At the RPBE//rev-vdW-DF2 level, adsorbed N(CH3)2 on the (110) surface of molybdenum (periodic surface cell of 1.12 square nanometres) (remark: a forced packing, past saturation) shows a mean energy of formation per adspecies at a surface density of 6.2 nm⁻², relative to CH4(g), NH3(g) and H2(g) of 3.05 eV.
At the r²SCAN+rVV10//rev-vdW-DF2 level, ruthenium (10-15) substrate carrying an adsorbed layer of atomic carbon (periodic surface cell of 1.35 square nanometres) (remark: the surface itself rearranges; may be far too high, as forms that rebuild the surface were set aside) shows an average formation energy per adsorbate with respect to CH4 and H2 gases, 14.0 adsorbates/nm² of 2.12 eV.